Computed values

1. Pt₆AuMn (Fm3̄m, no. 225): LDA (remark: not the ground state; doubtful) average DOS within approximately ±0.2 eV of the Fermi level 1.069 states/eV per atom
2. Ag₂CdVTe₄ (I4̄2m, no. 121), uniaxial strain ∥ [001]: -1.5%, transverse dimensions constant: N12 average DOS within approximately ±0.2 eV of the Fermi level 0.381 states/eV per atom, spin polarization near the Fermi level 97.94 %, maximum site-projected spin moment 1.087 μB, energy difference ΔE with respect to the unstrained lattice 1.248 meV atom⁻¹, uniaxial stress (tension positive) -0.773 GPa
3. Ba₂Au₃Pb (Pmm2, no. 25), cell parameters taken from Ba₂Au₃Ge: BEEF-vdW average DOS within approximately ±0.2 eV of the Fermi level 0.569 states/eV per atom
4. YPt₂Ga₃ (P6/mmm, no. 191): PBEsol average DOS within approximately ±0.2 eV of the Fermi level 0.354 states/eV per atom, Hill-averaged shear modulus G_H 61.37 GPa, E_Hill 161.0 GPa, stiffness matrix element C11 207.8 GPa, stiffness matrix element C12 89.96 GPa, stiffness matrix element C13 103.6 GPa